Computed values

WIrO₄ (Cmmm, orthorhombic); PET-OMat-S (machine-learned potential) (remark: doubtful: it relaxed to a cell whose proportions differ from the given one's by over 8%); volume: 11.5 Å3/atom
ordered Hf₂Ge₀.₅Si₀.₅ (101) surface (P4/mcc, tetragonal), film thickness 10.2 Å; TM; work function φ: 3.55 eV
PbO₂ (100) surface (Pnma, orthorhombic), film thickness 4.1 Å; PBEsol+D3(BJ); electron affinity (EA): 6.81 eV
TlCoBiCl₆ (P312, trigonal); r2SCAN+rVV10 (remark: doubtful); directionally averaged hole effective mass (harmonic mean): 3.541 m₀
Cs₂BiF₆ (101̄0) surface (P3̄m1, trigonal), film thickness 5.6 Å; DFT (r2SCAN) (remark: doubtful: the average over energy may be far from the value at the Fermi level itself, and can even change the other way); density of states within about 0.2 eV of the Fermi energy: 0.570 states/eV per atom
C-type Y₂O₃, W atom occupying an Y lattice site (site 2 of 2), 1-in-16 replacement; DFT-PBEsol (remark: doubtful: differences from other cells or methods may come from unequal k-meshes, smearings or other settings); largest local magnetic moment (spin contribution): 1.488 μB
PdTeO3 (P21/m), H substituting for O (3-fold site), 1 in 18; r2SCAN+rVV10; total magnetization of the cell: 1 μB; largest local magnetic moment (spin contribution): 0.293 μB
Sc₂Mn₂O₇ (Fd3̄m, cubic), Cd atom occupying a Sc lattice site, 1-in-8 replacement; r2SCAN+rVV10; substitution energy E_sub: 8.00 eV
MgCd₂S₃ (001) surface (Immm, orthorhombic), film thickness 11.3 Å; hybrid DFT (HSE06); calculated band gap: 1.45 eV
Mn₂AlB₂ MAB phase (Cmmm, orthorhombic), Ge atom occupying an Al lattice site, 1-in-5 replacement; hybrid DFT (HSE06); density of states within about 0.4 eV of the Fermi energy: 0.279 states/eV per atom; spin polarization near the Fermi level: -58.65 %; total magnetization of the cell: 26.12 μB; largest local magnetic moment (spin contribution): 2.766 μB
BaHfSn₂O₇ (C2, monoclinic); DFT-PBEsol; directionally averaged hole effective mass (harmonic mean): 3.344 m₀
AlF₃ (Pm3̄m, cubic), Ga atom occupying an Al lattice site, 1-in-16 replacement; hybrid DFT (HSE06); substitution energy E_sub: 3.96 eV
SrBi2HfS5O (P1); SCAN (remark: doubtful: it includes the strain energy of another functional's geometry); E_form: -1.38 eV per atom
HPbOI (C2/m, monoclinic), two-dimensional (2D) nanosheet, 2-layer slab; rVV10; cleavage energy: 0.54 J/m²
W₆PtAl (Pm3̄, cubic); BEEF-vdW; volume: 15.9 Å3/atom
Cd₆Se₅Te (Pmm2, orthorhombic), neutral F interstitial defect, 24-atom supercell, elemental reference states; DFT (LDA) (remark: doubtful: it includes the strain energy of another functional's geometry); formation energy E_f: -2.21 eV